When Ni substituting for Au in Hf4Pt3Au [Pm] (1 in 4) is calculated with DFT-HSE06 (remark: doubtful: it includes the strain energy of another functional's geometry), the substitution energy is 0.2 eV. We ran rVV10 on a Se<sub>S</sub> center in hexagonal ordered YTe<sub>0.5</sub>S<sub>0.5</sub> [#194] (1/8 substitution) and found that its density of states within about 0.4 eV of the Fermi level is 0.349 states/eV per atom. When an I<sub>S</sub> center (site 6 of 7) in monoclinic ordered WS<sub>1.75</sub>Te<sub>0.25</sub> [#6] (1/28 substitution) is calculated with HSE06+D3(BJ) (remark: doubtful: the k-mesh, or the interpolation on it, may be too coarse), the computed widest gap near the Fermi level is 0.935 eV. When orthorhombic AuGa [#62] is calculated with DFT-r2SCAN, the density of states within about 0.2 eV of the Fermi level is 0.219 states/eV per atom. When hexagonal LaPt<sub>4</sub>Pd [#191] is calculated with WC, the density of states within about 0.4 eV of the Fermi level is 0.687 states/eV per atom. When the (3 1 1) facet of cubic NbIr<sub>3</sub> [#221] (5.9 Å thick film) is calculated with DFT-r2SCAN, the computed band gap is 0.0 eV. We ran DFT-PBEsol on Cr substituting for Cu in chalcopyrite CuAlS2 [I-42d] (1 in 10) and found that its net spin moment of the cell is 5 μB and its largest spin moment on one atom is 3.683 μB. When trigonal La<sub>2</sub>Pd<sub>6</sub>Sn [#147] is calculated with TM (remark: doubtful: the average over energy may be far from the value at the Fermi level itself, and can even change the other way), the density of states within about 0.4 eV of the Fermi level is 0.524 states/eV per atom.